Within optB86b-vdW on r²SCAN geometries, indium diffusion via vacancies in Ta2AlC (P63/mmc, #194) (substituting for Al, as a complex with a vacant Al site) (remark: not checked against measurements) is found to have a solute-vacancy binding energy (positive if they attract) of 0.11 eV. A Ga atom (bonded to 5 O; 3.71 Å from the defect) at an O vacancy with one H 2.4 Å away (charge -1; as H on metal; the missing O was bonded to 4 Ga; the metals nearest to the vacant site are Ga at 1.2 Å, Ga at 1.5 Å, Ga at 3.2 Å, Ga at 3.4 Å and Ga at 3.4 Å) in am-Ga2O3 was studied in r2SCAN (remark: such values missed their lab check; a learned potential made the glass; metals trap two of the electrons), where its quadrupole coupling C_Q of ⁷¹Ga equals 7.1 MHz and its field-gradient asymmetry η equals 0.56. Within DD-r²SCAN, a complex of tellurium on a lattice site and aluminum on a lattice site in diamond cubic Si (μ_tot(q = +1) = 0 μB, μ_tot(q = 0) = 1 μB) (remark: depends on the cell's size; from an extrapolated curve; such barriers missed their lab check, and real ones can be far lower) is found to have a classical capture barrier from the configuration-coordinate curves (electron capture at charge +1) of 0.13 eV. Within binary-encounter-Bethe (BEB) theory on Hartree-Fock orbitals with an ωB97M-V threshold, gaseous WHCl (name: chlorohydridotungsten) (remark: not checked against measurements) is found to have a total electron-impact ionization cross section at 10 eV of 0.167 Å², a total electron-impact ionization cross section at 12 eV of 0.650 Å² and a total electron-impact ionization cross section at 15 eV of 2.11 Å². Within r²SCAN + one-dimensional multiphonon theory with HSE06 coupling, tin-site cadmium in rutile SnO2 (P42/mnm, #136) (μ_tot(q = 0) = 2 μB, μ_tot(q = -1) = 1 μB) (remark: the carrier changes its orbital on the way; from an extrapolated curve; other routes probably dominate; such values missed their lab check badly, and real capture can be far faster) is found to have a direct multiphonon capture cross-section at 300 K (electron capture at charge 0) of 3e-19 cm². Within r2SCAN, Ir (fcc) sigma-3 (111)[1-10] symmetric tilt grain boundary containing Ru (ground-state solute position, one solute per 0.77 nm² of boundary) is found to have a shortest Ru-Ir distance from the solute of 2.71 Å, a Bader charge of the Ru solute of 0.36 e and a Voronoi volume of the Ru solute of 14.1 Å³. A complex of silicon-site tin and silicon-site germanium in alpha-quartz SiO2 (P3221, #154) (μ_tot(q = -1) = 1 μB, μ_tot(q = -2) = 0 μB) was studied in DD-r²SCAN (remark: the same atoms are lower as another defect; such values missed their lab check), where its relaxation energy (charge -1, from the geometry of charge -2) equals 1.58 eV, its Huang Rhys factor (charge -1, from the geometry of charge -2) equals 51, its effective phonon energy (charge -1, along the -1/-2 configuration coordinate) equals 26 meV, its relaxation energy (charge -2, from the geometry of charge -1) equals 1.60 eV, its Huang Rhys factor (charge -2, from the geometry of charge -1) equals 50 and its effective phonon energy (charge -2, along the -1/-2 configuration coordinate) equals 27 meV. Within RPBE//rev-vdW-DF2, Al(iPr-amd)(C2H5) adsorbed on Al/Cu-terminated η2-CuAl(001) (axes b < c < a) (iPr-amd: N,N'-diisopropylacetamidinate) (remark: the same calculation in rev-vdW-DF2 missed its lab check) is found to have a formation energy (against Al(s), CH4(g), NH3(g) and H2(g)) of 9.30 eV. lone hafnium adatom on suspended monolayer 1H-WSe2 with one oxygen dopant replacing an Se atom of the upper face was studied in r²SCAN+rVV10 (remark: this method missed its lab check; the top is a crossing of two electronic states; the highest hop lies on one face, not in the crossing), where its energy relative to the free atom (at the transition state for passing through) equals -1.48 eV, its energy relative to bulk Hf (at the transition state for passing through) equals 5.20 eV and its energy relative to an adatom on the pristine sheet (at the transition state for passing through) equals 0.29 eV. the gas-phase abstraction Nb(N(CH3)2)5 + CH3 → Nb(CH3NCH2)(N(CH3)2)4 + CH4 was studied in ωB97X-D3(BJ), where its activation entropy at 298 K and 1 bar (from separated reactants, doublet path) equals -131.9 J/(mol K) and its zero-point contribution to the activation enthalpy (from separated reactants, doublet path) equals -2.2 kJ/mol. Within r²SCAN+rVV10, one N2 molecule in amorphous Zr2Al2O7 (at one cell's bottleneck, in a ring of 3 Al, 2 Zr and 5 O atoms, centred 0.52 Å from the nearest atom of the undisturbed glass, closest contact N to O 2.16 Å, at the transition state) (remark: a learned potential made the glass; bonds of the glass change; for the intact gas, which may also react with the glass) is found to have a Bader charge of the molecule of -0.21 e, a bond length in the molecule of 1.133 Å, a largest displacement of an atom of the glass of 2.19 Å, a strain energy of the glass of 2.54 eV and a strain energy that stays once the gas is removed of 0.82 eV. gaseous RhCp(NH3) (name: ammine(cyclopentadienyl)rhodium) was studied in CCSD(T)//ωB97X-D3(BJ) (remark: not checked against measurements), where its vertical ionization energy equals 5.90 eV and its adiabatic ionization energy equals 5.67 eV. Within TASK, V_N near the Si3N4/GaN(1-100) interface (d = 5.2 Å from interface 2 into a-Si3N4, local coordination 3 × Si) (remark: one site in one model; the same calculation in HSE06 missed its lab check) is found to have an effective correlation energy U (charge 0) of 0.32 eV. An ordered monolayer of the alcohol C12H26O (R-OH → RO* + H*, R = dodecyl, H* on a surface anion) on bare rutile TiO2(110) (5.23 molecules per nm², 2 per cell) was studied in r²SCAN+rVV10 on rev-vdW-DF2 geometries (remark: not checked against measurements; sensitive to the slab's thickness; not every molecule is bonded to the surface; protons moved, so the layer isn't quite the equation's product), where its reaction energy per molecule (from the uncoated surface and the gas, negative if favourable) equals -1.94 eV. A complex of a nitrogen vacancy and aluminum-site scandium in wurtzite AlN (charge 0, spin 1/2, about Cs symmetry, nucleus: Al with 3 N at 1.89 to 1.92 Å, 2.99 Å from the atom with the most spin, mean of 2 alike) was studied in HSE06 (remark: the sign means little, as η is near 1), where its quadrupole coupling eQVzz/h of ²⁷Al equals -5.15 MHz and its field-gradient asymmetry η equals 0.95. Within ωB97M-V//r²SCAN+rVV10, the reaction In(NH2)2* + F* + NH3(g) → In(NH2)3* + HF(g) at a top In atom (originally bonded to 3 O and 3 F) on fluorine-terminated bixbyite-type In2O3(111) with a F surface density of 3.4 nm⁻² (A = 1.78 nm² per surface cell) (remark: not checked against measurements) is found to have a reaction energy of the ligand's uptake of 0.86 eV. Within r²SCAN+rVV10 + harmonic transition-state theory on rescaled r²SCAN geometries and vibrations, P migration by the interstitial mechanism in Ti2N (P42/mnm) (at rest P takes a site of N and pushes that atom out, in the slowest direction, within the (001) plane) (remark: not checked against measurements; the lowest interstitial has a host atom off its site, which may take a high barrier to reach; in the undisturbed crystal it would dissolve less, bind to vacancies more strongly and perhaps move faster; one saddle of the network is mostly a move of host atoms, with an assumed prefactor; a lower path may have been missed; reaching this path from the most stable site may cost more) is found to have a log10 of the diffusivity in m²/s (100 °C) of -45.5, a log10 of the diffusivity in m²/s (400 °C) of -28.2, a log10 of the diffusivity in m²/s (800 °C) of -20.2, an activation energy of diffusion (Arrhenius slope at 400 °C) of 2.86 eV and a log10 of the diffusion prefactor D0 in m²/s (400 °C) of -6.8. Within harmonic transition-state theory on rev-vdW-DF2, the reaction MoH2Cp2* → MoH2(Cp)* + (Cp)* on Si-terminated tetragonal MoSi2(112) precovered with 7.3 H per nm² (1.65 nm² cell) (remark: this method missed its lab check on clean surfaces' barriers; the surface itself rearranges; the layer rearranges into a higher form than its reference, and a lower one may exist; DFT didn't follow the whole path; may be too fast, as any rise to the separated fragments isn't counted) is found to have a log10 of the forward rate constant in s⁻¹ (200 °C) of -11.1, a log10 of the forward rate constant in s⁻¹ (300 °C) of -7.0, a log10 of the forward rate constant in s⁻¹ (400 °C) of -4.1 and a log10 of the reaction probability per collision from the gas (300 °C, if the layer doesn't block it) of -12.5. Within ωB97M-V//ωB97X-D3(BJ), the product complex of the gas-phase reaction Ru(EtCp)(dmpd) + SiH(NH2)3 → RuH(EtCp) + Si(NH2)3(CH(C(CH2)(CH3))2) (singlet; second reactant: a molecular model of a hydride on nitride; surface modeled: silicon nitride; dmpd: 2,4-dimethylpentadienyl) (remark: not checked against measurements) is found to have an enthalpy at 298 K relative to the separated reactants of 1.9 kJ/mol. The reaction SiH2Cl* → SiHCl* + H* (decomposition of an adsorbed fragment; the group's H moves to a surface Si atom that is three or more bonds from its site, and its Si atom bonds to a surface Si atom that is two bonds from its site) at the two atoms of one dimer (Si-SiH2Cl and Si-Cl) on otherwise clean Si(001)-(2×1) with one subsurface Ge atom directly below the reaction site (lateral cell area of 2.36 nm²) was studied in transition-state theory on RPBE//r²SCAN+rVV10 (remark: r2SCAN+rVV10 missed its lab check on barriers; a bare dimer is flat rather than buckled in some state; a spin crossing wasn't calculated; the reference surface relaxed to a lower form), where its log10 of the rate constant of crossing the barrier in s⁻¹ (400 °C) equals 5.4, its log10 of the rate constant of crossing the barrier in s⁻¹ (600 °C) equals 7.1, its log10 of the rate constant of crossing the barrier in s⁻¹ (800 °C) equals 8.2 and its log10 of the rate constant of crossing the barrier in s⁻¹ (1000 °C) equals 8.9. Within harmonic transition-state theory on RPBE//rev-vdW-DF2, the reaction CH3CH(CH3)OH* → CH3CH(CH3)O* + H* on Ru(0001) precovered with 9.8 O per nm² (1.02 nm² cell) (remark: any barrier to entering the layer is left out; may be too fast, as any rise to the separated fragments isn't counted) is found to have a log10 of the reaction probability per collision from the gas (300 °C, if the layer doesn't block it) of -12.6. A C atom (bonded to 3 H and C; one of 3 alike) of gaseous tert-butylamine (tBuNH2) (gas phase, single molecule) was studied in CCSD(T) with a fixed core hole on r²SCAN+rVV10 geometries, where its core-level C 1s binding-energy shift (relative to C bonded to 4 H in gaseous CH4) equals -0.47 eV. An O atom (neighbours Zn at 1.91 Å (which has 4 O), Zn at 1.91 Å (4 O), Zn at 1.95 Å (4 O)) in amorphous Ga-Zn oxide (Ga:Zn = 1:2) (defect-free, quenched sample 4, 1 eV broadening, energy scale calibrated to ZnO's measured peak) was studied in r²SCAN with half a core hole (remark: not checked against measurements; a learned potential made the glass), where its peak cross-section of the O K-edge absorption (1st of 3 peaks) equals 1.26 Mb, its peak cross-section of the O K-edge absorption (2nd of 3 peaks) equals 0.60 Mb and its peak cross-section of the O K-edge absorption (3rd of 3 peaks) equals 0.49 Mb. The 12 non-hydroxyl O atoms (those within 4 Å of the defect) at interstitial H (charge +1; as a hydroxyl; nearest metals In at 2.6 Å, Ga at 2.6 Å, In at 2.7 Å, In at 3.1 Å and In at 3.2 Å) in amorphous In-Ga-Zn oxide (In:Ga:Zn = 2:1:3) was studied in r2SCAN (remark: not checked against measurements; a learned potential made the glass; includes a lasting rearrangement of the glass; without the cell's charged background, about 0.2 eV higher per unit of positive charge), where its mean initial-state O 1s binding-energy shift (relative to the same atoms without the defect) equals -0.04 eV. Within r²SCAN+rVV10 on r²SCAN geometries, one Rh interstitial in phosphorus-doped silica glass with one P per eight Si (q = +1, EF = Eg/2 above the VBM, average of the lowest-energy sites of all cells) (remark: not checked against measurements; the glass is a bond-switching model) is found to have a solution energy (against bulk Rh) of 3.18 eV and a solution energy (against a free Rh atom) of -2.61 eV. A complex of silicon-site aluminum and silicon-site aluminum in zircon-type ZrSiO4 (charge -1, spin 1/2, about Cs symmetry, nucleus: Zr with 8 O at 2.11 to 2.34 Å, 2.34 Å from the atom with the most spin) was studied in DD-PBE0 on HSE06 geometries (remark: this charge is never the stable one; the isotropic part is numerically unsure by about 3 MHz; the isotropic part lacks core polarization), where its isotropic ⁹¹Zr hyperfine coupling a equals 6.51 MHz. Within rev-vdW-DF2 with HSE06 band edges, Sc on In's site in In3AlAs4 (P-43m) (an ordered alloy, with the pure elements as reservoirs) (remark: not checked against measurements) is found to have a formation energy with Fermi level in mid gap of -1.14 eV and a most stable charge with Fermi level in mid gap of 0.00 e. A free-standing (110) slab, 1.12 nm thick, of W (Im-3m, #229) (slab of 5 atomic layers, ordered N adlayer (7 atoms/nm²) on the top surface) was studied in r2SCAN (remark: not checked against measurements), where its adsorption energy per N atom (against ½ N2, negative if bound, without zero-point energy) equals -1.77 eV. Within LAK on r²SCAN geometries, heavily doped ZnTe (F-43m) with 3.12% substitution of Te by Br ([Br] = 5.6×10²⁰ cm⁻³) (neutral dopants in a periodic supercell, lattice constants fixed at the undoped r2SCAN+rVV10 values, without SOC) (remark: not checked against measurements; the Fermi level is uncertain; the sampled k-points may miss some valleys) is found to have a Fermi level above the conduction band edge of 0.669 eV. the aqueous conversion of [VF2(OH)2(H2O)2]⁻ (distorted octahedral, triplet) to [VF2(OH)2(H2O)]⁻ (trigonal bipyramidal, triplet) (stoichiometry completed with H₂O(l)) was studied in r²SCAN-D4/SMD//B3LYP-D4 with no outer waters (remark: not checked against measurements), where its standard Gibbs energy change at 25 °C equals -10.4 kJ/mol. A surface Al atom (bonded to 6 Ru and 3 Al, and to Ni of the adsorbate; 0.1 Å below the adsorbate-free surface's top heavy atom; one of 2 alike) beside intact adsorbed NiCp2 on RuAl(110) (clean surface) (θ = 1.00 nm⁻²) was studied in r²SCAN on r²SCAN+rVV10 geometries (remark: partly dissociated, with a bond stretched by over 18%), where its Bader charge of Al (ground state) equals 1.83 e and its Bader charge of Al (with the core hole, counting its charge) equals 0.37 e. A complex of an indium vacancy and indium-site silicon in ZB InP (defect charge -1, electron spin 1/2, point symmetry ~C1) was studied in PBEsol on HSE06 geometries, where its net spin on all the In atoms equals 0.07 electrons, its net spin on all the P atoms equals 0.93 electrons and its net spin on all the Si atoms equals 0.00 electrons.